First-principles data

HfO2/Ge(001) stack, added F atom (bonded to 1 Ge at 1.72 Å; 0.9 Å into the amorphous HfO2 from the interface) at a Ge dangling bond (backed by two Ge and one O) with added F (charge 0; 0.2 Å into the amorphous HfO2 from the interface) in a stack by PBEsol ΔSCF on HSE06 geometries (remark: atoms' shifts narrowly missed their lab check; one small model of the interface) -> Ge-VBM-referenced F 1s binding energy E_b with single-line calibration to experiment 684.59 eV
bare m-HfO2(-111) surface, F atom (in F4W; bonded to W; F-W 1.84 Å) of the adsorbed product of the step WF5* → WF4* + F* (earlier: WF6 dissociates at its bond to F), adsorption density 0.76 nm⁻² by PBEsol ΔSCF on r2SCAN+rVV10 geometries (remark: its lab check passed, but had no case like this; the product may have lower forms) -> F 1s binding energy (referenced to the vacuum level of the adsorbate-free surface, calibrated to one measured line) 691.06 eV
clean Pt(111) surface, F atom (bonded to Pt of the surface; F-surface Pt 2.03 Å) of reacted ClF3 (split into ClF (on Pt) and 2 × F (on Pt)), adsorption density 0.94 nm⁻² by RPBE ΔSCF on r2SCAN+rVV10 geometries (remark: its lab check passed, but had no case like this; other products may be lower) -> F 1s BE (vs. E_F, one-point calibration to experiment) 682.02 eV
Si(100)-(2×1):F with F–Si–Si–F dimers, F atom (in CF2; bonded to C; one of 2 alike) of reacted CF2 (inserted into a surface Si-Si bond), adsorption density 0.85 nm⁻² by HSE06 ΔSCF on r2SCAN+rVV10 geometries (remark: other products may be lower) -> F 1s binding energy (referenced to the vacuum level of the adsorbate-free surface, calibrated to one measured line) 692.14 eV